Computed values

Formula	Case	Theory	Remark	Result
α-cristobalite SiO2(101) with 4.9 Q3 silanols (single Si-OH) per nm²	reaction O-H* + HfI4 → O-HfI3* + HI (first ligand exchange), cell cross-section 1.63 nm² parallel to the surface	transition-state theory on rev-vdW-DF2//r²SCAN+rVV10	r2SCAN+rVV10 missed its lab check on barriers; a lower path may exist; the products lie above the transition state	base-10 logarithm of the per-site rate (s⁻¹, per free site) of barrier crossing from the gas at 1 Torr and 200 °C 3.5; base-10 logarithm of the per-site rate (s⁻¹, per free site) of barrier crossing from the gas at 1 Torr and 300 °C 2.7; base-10 logarithm of the per-site rate (s⁻¹, per free site) of barrier crossing from the gas at 1 Torr and 400 °C 2.1; lg(k/s⁻¹), adsorbed state → TS, at 100 °C 7.6; lg(k/s⁻¹), adsorbed state → TS, at 200 °C 8.5; lg(k/s⁻¹), adsorbed state → TS, at 300 °C 9.1
Si(111), with one H on each top Si atom	etch step (*Si)SiH2(OH) + HCl(g) → *SiH + SiH2Cl(OH)(g) (HCl breaking the last Si-Si back bond), 1.15 nm² cell	transition-state theory on HSE06-D3(BJ)//r²SCAN+rVV10	r2SCAN+rVV10 missed its lab check on barriers	log10 reaction rate (s⁻¹ per free site, from gas, 1 Torr, 25 °C) -17.4; log10 reaction rate (s⁻¹ per free site, from gas, 1 Torr, 250 °C) -9.0; log10 reaction rate (s⁻¹ per free site, from gas, 1 Torr, 600 °C) -4.4; log₁₀[k(25 °C)/s⁻¹] for reaction from the adsorbed complex -12.9; log₁₀[k(250 °C)/s⁻¹] for reaction from the adsorbed complex -2.4; log₁₀[k(600 °C)/s⁻¹] for reaction from the adsorbed complex 3.2
otherwise H-covered Si(001)-2×1	reaction SiH4(g) → SiH3* + H* (dissociative adsorption; SiH3 goes to the Ge atom and H to the Si atom) at the two atoms of one dimer (bare Si and bare Ge), 2.36 nm² cell	transition-state theory on r²SCAN+rVV10	this method missed its lab check on barriers	base-10 logarithm of the per-site rate (s⁻¹, per free site) of barrier crossing from the gas at 1 Torr and 400 °C 3.2; base-10 logarithm of the per-site rate (s⁻¹, per free site) of barrier crossing from the gas at 1 Torr and 600 °C 3.2; base-10 logarithm of the per-site rate (s⁻¹, per free site) of barrier crossing from the gas at 1 Torr and 800 °C 3.2; base-10 logarithm of the per-site rate (s⁻¹, per free site) of barrier crossing from the gas at 1 Torr and 1000 °C 3.3; lg(k/s⁻¹), adsorbed state → TS, at 400 °C 10.2; lg(k/s⁻¹), adsorbed state → TS, at 600 °C 10.7
(0001) surface of β-Si3N4 covered by 6.0 NH2 and 6.0 NH per nm²	reaction N-SiH(NMe2)2* + H → N-SiH(NMe2)(NMeCH2)* + H2 (hydrogen abstraction by a radical; following N-H* + SiH(NMe2)3 → N-SiH(NMe2)2* + HNMe2; the grafted Si is bonded to one NH of the surface), cell cross-section 1.50 nm² parallel to the surface	transition-state theory on HSE06-D3(BJ)//r²SCAN+rVV10	not checked against measurements	base-10 logarithm of the per-site rate (s⁻¹, per free site) of barrier crossing from the gas at 1 Torr and 100 °C 5.4; base-10 logarithm of the per-site rate (s⁻¹, per free site) of barrier crossing from the gas at 1 Torr and 200 °C 5.4; base-10 logarithm of the per-site rate (s⁻¹, per free site) of barrier crossing from the gas at 1 Torr and 300 °C 5.4; base-10 logarithm of the per-site rate (s⁻¹, per free site) of barrier crossing from the gas at 1 Torr and 400 °C 5.4
4H-SiC(0001) surface with each topmost Si atom capped by one OH	etch step (*C)3Si(OH) + HCl(g) → (*C)3SiCl + H2O(g) (HCl replacing OH), computational cell spanning 0.98 nm² in the surface plane	transition-state theory on r²SCAN+rVV10	this method missed its lab check on barriers; on the hexagonally stacked one of this polytype's two terraces; the saddle may be that of another motion	log10 reaction rate (s⁻¹ per free site, from gas, 1 Torr, 25 °C) -38.1; log10 reaction rate (s⁻¹ per free site, from gas, 1 Torr, 250 °C) -20.5; log10 reaction rate (s⁻¹ per free site, from gas, 1 Torr, 600 °C) -11.1; log₁₀[k(25 °C)/s⁻¹] for reaction from the adsorbed complex -33.5; log₁₀[k(250 °C)/s⁻¹] for reaction from the adsorbed complex -13.8; log₁₀[k(600 °C)/s⁻¹] for reaction from the adsorbed complex -3.3